First-principles data

Within DFT-PBEsol, hexagonal TiNiGe [#187] (on the lattice of TiIrGe) is found to have a DOS within ~0.2 eV of EF of 0.738 states/eV per atom and an average band velocity magnitude at EF of 2.499 10⁵ m/s. Within SCAN, rhombohedral Ba2AuSi [#160] is found to have a DOS within ~0.2 eV of EF of 0.690 states/eV per atom and an average band velocity magnitude at EF of 3.132 10⁵ m/s. cubic MgScAu2 [#225] was studied in rSCAN, where its DOS within ~0.2 eV of EF equals 0.473 states/eV per atom and its average band velocity magnitude at EF equals 8.104 10⁵ m/s. cubic ScRuCoIn [#216] was studied in WC, where its DOS within ~0.2 eV of EF equals 1.183 states/eV per atom and its average band velocity magnitude at EF equals 2.417 10⁵ m/s. Within MS-B86bl, tetragonal Hf2NbGe [#123] is found to have a DOS within ~0.2 eV of EF of 0.708 states/eV per atom and an average band velocity magnitude at EF of 3.696 10⁵ m/s. tetragonal FePtCu2 [#99] was studied in DFT-HSE06, where its DOS within ~0.2 eV of EF equals 0.334 states/eV per atom, its spin polarisation of the electronic states near the Fermi level equals -30.48 % and its largest single-site spin moment (m_max) equals 3.424 μ_B. Within TM, orthorhombic VWMoSi6 [#42] is found to have a DOS within ~0.2 eV of EF of 0.323 states/eV per atom. Within DFT-PBEsol, CaAuCuSi2 [I-4m2] (on the lattice of CaNiCuSi2) is found to have a DOS within ~0.2 eV of EF of 0.262 states/eV per atom, a Drude plasma energy ħω_p averaged over directions of 5.806 eV, an in-plane Drude plasma frequency of 5.565 eV, a free-carrier plasma energy in the c direction of 6.260 eV, a direction-averaged ρλ of 13.20 10⁻¹⁶ Ω m² and a basal-plane resistivity scaling figure of merit (ρ0λ) of 14.52 10⁻¹⁶ Ω m². Within GAM, tetragonal TiAgZnCd [#99] (on the lattice of TiAgZnIn) is found to have a DOS within ~0.2 eV of EF of 0.837 states/eV per atom and an average band velocity magnitude at EF of 3.572 10⁵ m/s. orthorhombic Ca2Mg2Au4AlGa [#21] (-3% biaxial strain in the (010) plane) was studied in DFT-PBEsol (remark: doubtful), where its DOS within ~0.2 eV of EF equals 0.418 states/eV per atom. hexagonal GeSe2 (germanium diselenide) [#186] was studied in r2SCAN+rVV10, where its DOS within ~0.2 eV of EF equals 0.202 states/eV per atom. Within DFT-r2SCAN, TaNbMoAl [P4mm] is found to have a DOS within ~0.2 eV of EF of 0.565 states/eV per atom, an average band velocity magnitude at EF of 3.549 10⁵ m/s, a Drude plasma energy ħω_p averaged over directions of 3.857 eV, an in-plane Drude plasma frequency of 4.226 eV, a free-carrier plasma energy in the c direction of 2.986 eV and a direction-averaged ρλ of 14.84 10⁻¹⁶ Ω m². Within DFT-r2SCAN, TiPdCuGa [F-43m] is found to have a DOS within ~0.2 eV of EF of 0.435 states/eV per atom and an average band velocity magnitude at EF of 3.580 10⁵ m/s. tetragonal Mg2Sc3Ag [#123] was studied in vdW-DF2, where its DOS within ~0.2 eV of EF equals 1.161 states/eV per atom. Within SCAN, tetragonal TaHfMoRh [#99] is found to have a DOS within ~0.2 eV of EF of 0.460 states/eV per atom. Ni4MgSb [C2/m] was studied in optB86b-vdW, where its DOS within ~0.2 eV of EF equals 0.702 states/eV per atom.